Compound & Symmetry & Theory & Result \\
\hline
TaRuGe & Ima2 & DFT (r2SCAN) & electrons per atom (filled shells, Ge 4p) 2.9; band centre from the Fermi level (filled shells, Ge 4p) -4.56 eV \\
Tb2AlGe3 & Pnma & DFT (r2SCAN) & electrons per atom (filled shells, Tb 5d) 2.2; band centre from the Fermi level (filled shells, Tb 5d) -2.81 eV; electrons per atom (filled shells, Al 3p) 1.9; band centre from the Fermi level (filled shells, Al 3p) -4.76 eV; electrons per atom (filled shells, Ge 4s) 1.3; band centre from the Fermi level (filled shells, Ge 4s) -8.93 eV \\
BaAg2In & R-3m & DFT (r2SCAN) & electrons per atom (filled shells, Ba 5p) 6.0; band centre from the Fermi level (filled shells, Ba 5p) -14.22 eV; electrons per atom (filled shells, Ag 4d) 9.8; band centre from the Fermi level (filled shells, Ag 4d) -5.00 eV; electrons per atom (filled shells, In 5s) 1.5; band centre from the Fermi level (filled shells, In 5s) -5.70 eV \\
Fe3Cr2Ti(PO4)6 & P1 & r2SCAN+U & electrons per atom (filled shells, P 3p) 1.0; band centre from the valence band top (filled shells, P 3p) -7.61 eV; electrons per atom (filled shells, O 2p) 5.1; band centre from the valence band top (filled shells, O 2p) -5.38 eV \\
Ti4C2AsSe & P-6m2 & DFT (r2SCAN) & electrons per atom (filled shells, Ti 3d) 2.8; band centre from the Fermi level (filled shells, Ti 3d) -2.68 eV; electrons per atom (filled shells, C 2p) 3.4; band centre from the Fermi level (filled shells, C 2p) -3.37 eV; electrons per atom (filled shells, As 4s) 1.6; band centre from the Fermi level (filled shells, As 4s) -11.09 eV \\
K2TlPaS4 & P2/m & r2SCAN+rVV10 & electrons per atom (filled shells, K 3p) 6.0; band centre from the valence band top (filled shells, K 3p) -13.70 eV; electrons per atom (filled shells, Tl 6s) 1.9; band centre from the valence band top (filled shells, Tl 6s) -3.79 eV; electrons per atom (filled shells, Tl 6p) 1.0; electrons per atom (filled shells, Pa 6d) 2.7 \\
FePd15Cu4 & P4/mmm & DFT (r2SCAN) & electrons per atom (filled shells, Fe 3d) 6.3; band centre from the Fermi level (filled shells, Fe 3d) -4.10 eV; electrons per atom (filled shells, Pd 4d) 9.3; band centre from the Fermi level (filled shells, Pd 4d) -2.73 eV; electrons per atom (filled shells, Cu 3d) 9.8; band centre from the Fermi level (filled shells, Cu 3d) -2.09 eV \\
C8H16Br2CuN8O2 & P21/c & r2SCAN+rVV10 & electrons per atom (filled shells, Cu 3d) 9.4; band centre from the valence band top (filled shells, Cu 3d) -2.23 eV; electrons per atom (filled shells, C 2p) 2.7; band centre from the valence band top (filled shells, C 2p) -5.67 eV; electrons per atom (filled shells, O 2p) 4.3; band centre from the valence band top (filled shells, O 2p) -3.50 eV \\
CsSmGeS4 & P212121 & r2SCAN+rVV10 & electrons per atom (filled shells, Cs 5p) 6.0; band centre from the valence band top (filled shells, Cs 5p) -7.37 eV; electrons per atom (filled shells, Sm 5d) 1.7; electrons per atom (filled shells, Ge 4s) 1.1; band centre from the valence band top (filled shells, Ge 4s) -9.71 eV; electrons per atom (filled shells, Ge 4p) 2.2 \\
Ti4C2SbSe & P-6m2 & DFT (r2SCAN) & electrons per atom (filled shells, Sb 5p) 3.5; band centre from the Fermi level (filled shells, Sb 5p) -3.89 eV; electrons per atom (filled shells, Se 4p) 4.6; band centre from the Fermi level (filled shells, Se 4p) -4.72 eV \\
Mg12Ag2Ga5 & C2/m & DFT (r2SCAN) & electrons per atom (filled shells, Ag 4d) 9.8; band centre from the Fermi level (filled shells, Ag 4d) -5.69 eV; electrons per atom (filled shells, Ga 4s) 1.6; band centre from the Fermi level (filled shells, Ga 4s) -6.35 eV; electrons per atom (filled shells, Ga 4p) 3.3; band centre from the Fermi level (filled shells, Ga 4p) -2.89 eV \\
C7H6ClFN2S & P-1 & r2SCAN+rVV10 & electrons per atom (filled shells, S 3p) 4.4; band centre from the valence band top (filled shells, S 3p) -1.12 eV; electrons per atom (filled shells, Cl 3p) 5.0; band centre from the valence band top (filled shells, Cl 3p) -3.74 eV; electrons per atom (filled shells, F 2p) 5.2; band centre from the valence band top (filled shells, F 2p) -6.40 eV \\
Mg4Zn3 & P63/m & DFT (r2SCAN) & electrons per atom (filled shells, Zn 3d) 10; band centre from the Fermi level (filled shells, Zn 3d) -7.66 eV \\
NiAs-type AlAs & P63/mmc & DFT (r2SCAN) & electrons per atom (filled shells, Al 3p) 1.8; electrons per atom (filled shells, As 4s) 1.5; band centre from the Fermi level (filled shells, As 4s) -10.71 eV; electrons per atom (filled shells, As 4p) 3.8; band centre from the Fermi level (filled shells, As 4p) -3.11 eV \\
AuIrF6 & P-1 & DFT (r2SCAN) & electrons per atom (filled shells, Au 5d) 9.3; band centre from the valence band top (filled shells, Au 5d) -2.35 eV; electrons per atom (filled shells, Ir 5d) 6.4; band centre from the valence band top (filled shells, Ir 5d) -3.62 eV; electrons per atom (filled shells, F 2p) 5.5; band centre from the valence band top (filled shells, F 2p) -4.90 eV \\
HfTi3Rh2 & P4mm & DFT (r2SCAN) & electrons per atom (filled shells, Hf 5d) 3.1; band centre from the Fermi level (filled shells, Hf 5d) -2.04 eV; electrons per atom (filled shells, Ti 3d) 2.8; band centre from the Fermi level (filled shells, Ti 3d) -1.66 eV; electrons per atom (filled shells, Rh 4d) 8.3; band centre from the Fermi level (filled shells, Rh 4d) -3.38 eV \\